DFT results

ZnGaSnSb3 (space group Imm2, orthorhombic), (010) facet, 8.9 Å thick by PBEsol -> average nearest-neighbor distance ⟨d_NN⟩ 2.670 Å, slab thickness d between the centres of the outermost atoms 7.194 Å, shortest interatomic distance 2.613 Å
Zr2TiN (space group Immm, orthorhombic), (100) facet, 9.9 Å thick by r2SCAN -> average nearest-neighbor distance ⟨d_NN⟩ 2.117 Å, slab thickness d between the centres of the outermost atoms 8.355 Å, shortest interatomic distance 2.042 Å